Simulation summary

Within rev-vdW-DF2, Al(CH2CHCH2)Cl2 adsorbed on Al-terminated NiAl(100) is found to have a zero-point energy change on adsorption of -0.02 eV, a net Bader charge on the adsorbate of -2.62 e, a work function change on adsorption (one adsorbate per 1.0 nm²) of 0.50 eV and a highest harmonic wavenumber of the adsorbate of 2943 cm-1.
Within rev-vdW-DF2, the CH3CH2CH2CH3/Rh(100) adsorption system is found to have a zero-point energy change on adsorption of -0.06 eV, a net Bader charge on the adsorbate of -0.01 e, a work function change on adsorption (one adsorbate per 1.16 nm²) of -0.50 eV and a highest harmonic wavenumber of the adsorbate of 2999 cm-1.
Within rev-vdW-DF2, Al(CH3)ClI adsorbed on Al/Cu-terminated θ-CuAl2 (101) slab is found to have a zero-point energy change on adsorption of 0 eV, a net Bader charge on the adsorbate of -0.26 e, a work function change on adsorption (one adsorbate per 1.41 nm²) of 0.03 eV and a highest harmonic wavenumber of the adsorbate of 3015 cm-1.